Simulation summary

When wülfingite (zinc dihydroxide) is calculated with DFT-HSE06, the calculated bandgap energy is 4.9 eV.
We ran r2SCAN+rVV10 on RbMn4AsSe3 in Amm2, no. 38 and found that its calculated bandgap energy is 1.3 eV.
We ran DFT-PBE on Ta2BeB6 in P6/mmm, no. 191 and found that its calculated bandgap energy is 0.0 eV.
When Ra2BaWO6 in Fm-3m, no. 225 is calculated with r2SCANh, the calculated bandgap energy is 3.9 eV.
We ran DFT-r2SCAN on MgZrN2 in R-3m, no. 166 and found that its calculated bandgap energy is 1.4 eV.
When LuYBi2 in R-3m, no. 166 is calculated with DFT-PBE, the calculated bandgap energy is 0.0 eV.
When Ti3PdAl2 in R-3m, no. 166 is calculated with DFT-r2SCAN, the calculated bandgap energy is 0.0 eV.
When Ni2VSi in Fm-3m, no. 225 is calculated with DFT-r2SCAN, the calculated bandgap energy is 0.0 eV.
When Cs2Pt3Se4 in Fmmm, no. 69 is calculated with DD-r2SCANH with spin-orbit coupling, the calculated bandgap energy is 2.5 eV.
We ran DFT-HSE06 on TlC7F in P3, no. 143 and found that its calculated bandgap energy is 0.1 eV.
When BaZrF6 in Cmme is calculated with DFT-HSE06, the calculated bandgap energy is 8.7 eV.
We ran r2SCAN+rVV10 on RhMoCl6 in P2/c, no. 13 and found that its calculated bandgap energy is 1.5 eV.
When K2NiF4-type Ba2ZrS4 is calculated with GW (G₀W₀@r2SCAN), the calculated bandgap energy is 1.8 eV.
We ran r2SCAN+rVV10 on Li2HgSc2Te5 in P3m1, no. 156 and found that its calculated bandgap energy is 0.4 eV.
We ran DFT-HSE06 on lithium orthogermanate in Pc, no. 7 and found that its calculated bandgap energy is 6.0 eV.
We ran DFT-HSE06 on Bi2InTe3Cl3 in R3, no. 146 and found that its calculated bandgap energy is 2.4 eV.
When CsLiF2 in Ima2, no. 46 is calculated with DFT-HSE06, the calculated bandgap energy is 8.4 eV.
When Li2GeAs2 in Ibam, no. 72 is calculated with DFT-HSE06, the calculated bandgap energy is 0.3 eV.
We ran G0W0 with spin-orbit coupling on KIOF4 in P1, no. 1 and found that its calculated bandgap energy is 8.5 eV.
When MnSbO2Cl in P21/c, no. 14 is calculated with DFT-r2SCAN, the calculated bandgap energy is 2.7 eV.
We ran r2SCAN+U on epsilon-VO(PO4) in Cc and found that its calculated bandgap energy is 2.1 eV.
When Hg2PtBr6 in P-1, no. 2 is calculated with DFT-HSE06, the calculated bandgap energy is 1.8 eV.
We ran r2SCAN+U on Cu3Mn5O12 in Im-3, no. 204 and found that its calculated bandgap energy is 0.1 eV.
When NaAlGeSe4 in I-4 is calculated with DFT-HSE06, the calculated bandgap energy is 2.9 eV.
When LiBrO3 in Pnma, no. 62 is calculated with DFT-r2SCAN, the calculated bandgap energy is 4.7 eV.
We ran DFT-r2SCAN on cadmium indium oxide in P4122, no. 91 (without spin polarization) and found that its calculated bandgap energy is 0.9 eV.
When SiH2(NH2)I in C2/m, no. 12 is calculated with r2SCAN+D4, the calculated bandgap energy is 4.0 eV.
When Na4CuAuAs2 in C2/m, no. 12 is calculated with DFT-HSE06, the calculated bandgap energy is 1.1 eV.
When Cs3CdCl5 in I4/mcm is calculated with DFT-HSE06, the calculated bandgap energy is 5.0 eV.
We ran DFT-r2SCAN on SrFe2Ge2 in C2/m, no. 12 and found that its calculated bandgap energy is 0.0 eV.
We ran r2SCANh on Sr6N3H2Br in P-3m1, no. 164 and found that its calculated bandgap energy is 2.8 eV.
In the lab, NiAl (CsCl structure, Pm-3m) shows a band gap of 0 eV (metallic, no gap). When nickel monoaluminide in P213, no. 198 is calculated with DFT-PBE, the calculated bandgap energy is 0.0 eV.